Calculated properties

Cu₂V₃Sb(PO₄)₆ (P1) / r²SCAN+U / states at the Fermi level 0.28 per eV per atom
CoCuAs (P4/nmm) / r2SCAN / states at the Fermi level 0.61 per eV per atom
NdMgPt (P-62m) / r2SCAN / states at the Fermi level 0.80 per eV per atom
LiLaTl₂ (Fm-3m) / r2SCAN / states at the Fermi level 0.38 per eV per atom